First-principles data

r²SCAN+D3(BJ) run on Rh5Ge2Si (Pbam) finished: volume = 13.6 Å³/atom
LAK run on In₃AlN₃P (Cm, no. 8), (010) surface, 7.1 Å film finished: ionization energy = 4.41 eV
GAM run on Mg₄CuIn (C2/c, no. 15), (001) surface, 9.9 Å film (remark: doubtful: it includes the strain energy of another functional's geometry) finished: surface energy = 1.04 J/m2
SOGGA run on NbFe₂Pd₉ (P4/mmm, no. 123), neutral interstitial boron atom, 48-atom cell, from the pure elements (remark: not the ground state; doubtful: it includes the strain energy of another functional's geometry) finished: formation energy = -0.09 eV
PBEsol run on Ag2Cu (P-3m1), neutral Cu vacancy (12-fold site), 36-atom cell, Cu-rich finished: formation energy = 1.00 eV
vdW-DF3-opt2 run on La₃Au₂As₄ (C2/m, no. 12) finished: computed band gap = 0.00 eV
r²SCAN+SOC run on Pb2SSe (P4/nmm), (001) surface, 12.3 Å film finished: ionization energy = 4.56 eV
PET-OMat-S (machine-learned potential) run on Ge₂MnSe₄ (R3̄m, no. 166), substitutional tantalum on the manganese site, 1 in 4 (remark: doubtful: it includes the strain energy of another functional's geometry) finished: substitution energy = -0.23 eV
r2SCAN run on ordered In₃Ga₆As₁.₅Sb₆.₅Bi (P31m, no. 157), middle pair finished: lattice constant a = 7.586 Å, lattice constant c = 21.80 Å, shortest distance between the two Bi atoms = 7.116 Å
PBEsol run on SmCd₂, thin (101̄0)-oriented layer, about 9 Å thick, with In for the outermost Cd finished: density of states within about 0.2 eV of the Fermi level = 3.358 states/eV per atom, spin polarisation near the Fermi level = 69.86 %, largest spin moment on one atom = 5.566 μB
HISS run on chromium monogermanide, thin (101̄0)-oriented layer, about 12 Å thick, with Ga for the outermost Ge finished: computed band gap = 0.00 eV
PBEsol run on Ag₂Sn, thin (100)-oriented layer, about 7 Å thick, with Zr for the outermost Sn finished: work function = 3.74 eV
r²SCAN-L run on Zr₂PdAu₃ (P4mm, no. 99), neutral palladium-on-gold antisite (next to 5 Au and 5 Zr), 24-atom cell finished: density of states within about 0.4 eV of the Fermi level = 0.439 states/eV per atom
HSE06 run on CaZrN₂ (Imma, no. 74) finished: formation energy = -1.45 eV/atom
r2SCAN run on MgLa4Cu (P4/mmm) finished: formation energy = -0.05 eV/atom
PBEsol run on SrZn2 (P63/mmc), (10-10) surface, 15.0 Å film finished: mean distance to the nearest neighbour = 2.822 Å, distance between the film's outermost nuclei = 13.61 Å, shortest distance between two atoms = 2.588 Å